First-principles data

GaN, W_Ga, total spin moment of 1 μB in the +2 charge state and 2 μB in the +1 charge state | r2SCAN (remark: such energies were too low in their lab check) | vertical emission energy for radiative electron capture at charge state +2 0.37 eV | vertical photoionisation energy for electron release from charge state +1 1.53 eV | vertical emission energy for radiative hole capture at charge state +1 0.84 eV | vertical photoionization energy for hole emission from charge state +2 1.99 eV
baddeleyite-type HfO₂, Hfᵢ, total spin moment of 0 μB in the +2 charge state and 1 μB in the +1 charge state | HSE06 (remark: a lower electronic state was found; such energies were too low in their lab check) | vertical emission energy for radiative electron capture at charge state +2 0.66 eV | vertical photoionisation energy for electron release from charge state +1 2.24 eV
beta-Si₃N₄ (No. 176), Nᵢ, total magnetic moment 1 μB for q = 0 and 0 μB for q = -1, metastable configuration at q = 0 | HISS (remark: such values missed their lab check) | vertical emission energy for radiative electron capture at charge state 0 2.46 eV | vertical photoionisation energy for electron release from charge state -1 5.85 eV | vertical emission energy for radiative hole capture at charge state -1 0.78 eV | vertical photoionization energy for hole emission from charge state 0 4.16 eV
4H-SiC, Hᵢ-Nᵢ associate, total spin moment of 1 μB in the +1 charge state and 0 μB in the 0 charge state | DD-r2SCAN (remark: such values missed their lab check) | vertical emission energy for radiative electron capture at charge state +1 2.23 eV | vertical photoionisation energy for electron release from charge state 0 3.23 eV | vertical emission energy for radiative hole capture at charge state 0 0.27 eV | vertical photoionization energy for hole emission from charge state +1 1.28 eV
bixbyite In2O3 (Ia-3), Ni on In's site, on the In site with 6 O neighbours at a mean 2.18 Å, net spin 0 μB at charge +1 and 1 μB at charge 0 | HISS (remark: a lower electronic state was found; such values missed their lab check) | vertical emission energy for radiative electron capture at charge state +1 1.17 eV
alpha-quartz SiO2 (P3221), Ga on Si's site next to interstitial H, net spin 1 μB at charge +1 and 0 μB at charge 0 | HSE06 (remark: such energies were too low in their lab check) | vertical emission energy for radiative electron capture at charge state +1 6.19 eV | vertical photoionization energy for hole emission from charge state +1 1.63 eV
monoclinic ZrO2 (P21/c), Ge on Zr's site, net spin 1 μB at charge -1 and 0 μB at charge -2 | HISS (remark: one charge is never the lowest (negative U); the host also self-traps holes; such values missed their lab check) | vertical emission energy for radiative hole capture at charge state -2 2.88 eV | vertical photoionization energy for hole emission from charge state -1 5.41 eV
diamond cubic Si (Fd-3m), B on Si's site next to a vacancy of Si, net spin 0 μB at charge +1 and 1 μB at charge 0 | DD-r2SCAN (remark: such values missed their lab check) | vertical emission energy for radiative electron capture at charge state +1 0.80 eV | vertical photoionisation energy for electron release from charge state 0 1.09 eV | vertical emission energy for radiative hole capture at charge state 0 0.05 eV | vertical photoionization energy for hole emission from charge state +1 0.35 eV
beta-Ga2O3 (C2/m), As on O's site, on the O site with 3 Ga neighbours at a mean 1.91 Å, net spin 0 μB at charge +1 and 1 μB at charge 0, in a metastable form at charge +1 | DD-r2SCAN (remark: a lower electronic state was found; one charge is never the lowest (negative U); the host also self-traps holes; such values missed their lab check) | vertical emission energy for radiative hole capture at charge state 0 1.64 eV